Simulation summary

Task: estimate the r2SCAN+rVV10 with PBEsol's Born charges and ε∞ result for (La, Na) co-doped Ruddlesden-Popper Sr4Ti3O10 (2 La and 2 Na on Sr sites per 2 formula units) (lowest arrangement found, stress-free, space group Pc, the ideal Ruddlesden-Popper cell's axes a ≤ b, single domain at 0 K and fixed strain) (remark: this method missed its lab check; the Ruddlesden-Popper cell can't hold tilts that may lower it; the cell is polar, so this may be a frozen ferroelectric's response; its symmetry isn't settled).
Answer: b-axis relative permittivity between −1 and +1 MV/cm 88.9, polarisation response to a 1 MV/cm field along b, in the less polarisable sense 7.68 μC/cm2 and stored energy density U under an electric field of 1 MV/cm in the less polarizable sense along b 3.64 J/cm³

Q: What does r2SCAN+rVV10 with PBEsol's Born charges and ε∞ give for rutile TiO2 codoped with 1 In_Ti and 1 Cl_O per 16 f.u. (lowest-energy configuration found, relaxed at zero stress, space group Cm, ideal rutile axes a ≤ b, single domain, clamped, 0 K) (remark: this method missed its lab check; the rutile cell can't hold a distortion that may lower it; the cell is polar, so this may be a frozen ferroelectric's response; undoped rutile TiO2 comes out much too soft)?
A: The large-signal ε_r (E ∥ c, ±1 MV/cm) is 242, the induced polarization ΔP_c (E ∥ c, 1 MV/cm) is 21.32 μC/cm2 and the energy stored per unit volume in a 1 MV/cm field parallel to c is 8.92 J/cm³.